Calculated properties

We ran HISS on η-Hf3N2 in R-3m and found that its volume is 13.8 Å³ per atom.